{"formula": "RbAgSnTe3", "sg": "No. 11", "xc": "r2SCAN+rVV10", "mean Bader charge (Rb) [e]": 0.79, "mean Bader charge (Ag) [e]": 0.08, "mean Bader charge (Sn) [e]": 0.92, "mean Bader charge (Te) [e]": -0.60}
{"formula": "CsRbSn2Sb2", "sg": "No. 156", "xc": "r2SCAN+rVV10", "mean Bader charge (Cs) [e]": 0.69, "mean Bader charge (Rb) [e]": 0.73, "mean Bader charge (Sn) [e]": 0.00, "mean Bader charge (Sb) [e]": -0.71}